DFT results

[LDA] K2NiPbN6O12 [Fm-3, no. 202], Se_{N} center, site fraction 1/12: net spin moment of the cell = 3 μB, largest spin moment on one atom = 1.287 μB
[BEEF-vdW] TiSn3SSe7 [P3m1], Sc substituting for Ti, 1 in 4 (remark: doubtful: the moment doesn't fit the electron count, so bands are partly filled on this k-mesh): net spin moment of the cell = 0.556 μB, largest spin moment on one atom = 0.052 μB
[PBEsol] MnAlF5 [Cmcm, no. 63], Fe_{Mn} center, site fraction 1/6: net spin moment of the cell = 29 μB, largest spin moment on one atom = 4.279 μB
[r²SCAN] In3Al3PAs5 [Pm, no. 6], Si_{As} center (site 3 of 5), site fraction 1/10 (remark: doubtful: the moment doesn't fit the electron count, so bands are partly filled on this k-mesh): net spin moment of the cell = 0.555 μB, largest spin moment on one atom = 0.121 μB
[r²SCAN] In4P3Sb [Pmm2, no. 25], V_{Sb}^{×} center, 32-atom supercell: net spin moment of the cell = 1 μB
[r²SCAN] Ti6RuCo3Cu2 [P4mm, no. 99], Ag_{Ru} center, site fraction 1/4 (remark: doubtful: two programs disagree under PBEsol): net spin moment of the cell = 4.137 μB
[HSE06] ZrTi2Fe3 [P4/mmm, no. 123], Co_{Fe} center (next to 6 Fe, 4 Ti and 4 Zr), site fraction 1/12 (remark: doubtful): net spin moment of the cell = 12.82 μB
[PBEsol] Pt2AgS3 [P-3m1], neutral Pt-on-Ag antisite, 36-atom cell (remark: doubtful): net spin moment of the cell = 0.400 μB, largest spin moment on one atom = 0.091 μB
[PBEsol] LaCO [C2/m], N substituting for C, 1 in 8 (remark: doubtful: the moment doesn't fit the electron count, so bands are partly filled on this k-mesh): net spin moment of the cell = 0.777 μB, largest spin moment on one atom = 0.084 μB
[r2SCAN+D3(BJ)] AgBiSF2 [Cmcm, no. 63], P_{S} center, site fraction 1/6: net spin moment of the cell = 1 μB, largest spin moment on one atom = 0.390 μB
[r²SCAN] CsRbLi4Sb2 [Pmm2, no. 25], V_{Rb}^{×} center, 32-atom supercell (remark: doubtful): net spin moment of the cell = 0.500 μB, largest spin moment on one atom = 0.046 μB
[r²SCAN] MgZn2S2Se [P3m1], neutral Mg vacancy (next to 4 S), 48-atom cell (remark: doubtful: the moment doesn't fit the electron count, so bands are partly filled on this k-mesh): net spin moment of the cell = 1.566 μB, largest spin moment on one atom = 0.284 μB
[r2SCAN+D3(BJ)] Zn3Ta2O8 [C2/c, no. 15], Bi_{Zn} center (site 1 of 2), site fraction 1/6: net spin moment of the cell = 1 μB, largest spin moment on one atom = 0.166 μB
[PBEsol] rubidium tetrachloroaurate (RbAuCl4) [C2/c, no. 15], S_{Cl} center (4-fold site), site fraction 1/24: net spin moment of the cell = 1 μB, largest spin moment on one atom = 0.542 μB
[PBEsol] Ag2AuGaF6 [C2/m], neutral O interstitial, 30-atom cell: net spin moment of the cell = 2 μB, largest spin moment on one atom = 0.531 μB
[r²SCAN] GaAl4P2As3 [R3m, no. 160], V_{As}^{×} center (site 3 of 3), 70-atom supercell (remark: doubtful): net spin moment of the cell = 0.500 μB, largest spin moment on one atom = 0.049 μB
[LDA+U] Li2CrO2F [P-3m1, no. 164], Co_{Li} center, site fraction 1/8 (remark: not the ground state): net spin moment of the cell = 14 μB, largest spin moment on one atom = 2.891 μB
[PBEsol] cubic indium germanate, Rh_{Ge} center, site fraction 1/8: net spin moment of the cell = 1 μB, largest spin moment on one atom = 0.510 μB
[PBEsol] LiZnCl3, neutral Cl vacancy (4-fold site) in a sheet, 40-atom cell: net spin moment of the cell = 1 μB, largest spin moment on one atom = 0.209 μB
[PBEsol] RbHgBiBr6 [P312, no. 149], F_{i}^{×} center, 27-atom supercell: net spin moment of the cell = 1 μB, largest spin moment on one atom = 0.280 μB
[PBEsol] Rb4AuI2Cl [P2/m], S substituting for Cl, 1 in 4: net spin moment of the cell = 1 μB, largest spin moment on one atom = 0.843 μB
[PBEsol] rhombohedral barium titanate, Ge_{O} center, site fraction 1/21: net spin moment of the cell = 2 μB, largest spin moment on one atom = 0.578 μB
[r²SCAN] Sr3MoO6 [R-3, no. 148], La_{Sr} center, site fraction 1/12: net spin moment of the cell = 1 μB, largest spin moment on one atom = 0.531 μB
[OFR2] LaY3O6 [R3, no. 146], Li_{i}^{×} center, 30-atom supercell: net spin moment of the cell = 1 μB, largest spin moment on one atom = 0.178 μB
[v2-sregTM] MnPd14Ga [P4/mmm], Cd substituting for Pd (site 2 of 5), 1 in 28 (remark: doubtful): net spin moment of the cell = 11.78 μB
[LDA+U] AgVF6 [R-3, no. 148], Hg_{Ag} center, site fraction 1/4: net spin moment of the cell = 1 μB, largest spin moment on one atom = 0.473 μB
[mBEEF] K4InBr5 [I4/m, no. 87], S_{Br} center (next to 2 In and 4 K), site fraction 1/20: net spin moment of the cell = 1 μB, largest spin moment on one atom = 0.188 μB
[rMS-RPBEl] BaFeO6I [P312], neutral O vacancy, 27-atom cell (remark: not the ground state): net spin moment of the cell = 7 μB, largest spin moment on one atom = 3.980 μB
[r²SCAN] Sn2GeSiO8 [C2], Sb substituting for Sn, 1 in 4: net spin moment of the cell = 1 μB, largest spin moment on one atom = 0.229 μB
[r²SCAN] BaSrTl2I6 [R3, no. 146], Te_{I} center (site 1 of 2), 8.33% Te doping: net spin moment of the cell = 1 μB, largest spin moment on one atom = 0.464 μB
[PBEsol] CsMgAgS2 [Cmme], neutral S-on-Ag antisite, 30-atom cell (remark: doubtful: the moment doesn't fit the electron count, so bands are partly filled on this k-mesh): net spin moment of the cell = 0.667 μB, largest spin moment on one atom = 0.202 μB
[PBEsol+D3(BJ)] alpha-lithium oxide, Cd_{Li} center, 3.85% Cd doping: net spin moment of the cell = 0.981 μB, largest spin moment on one atom = 0.128 μB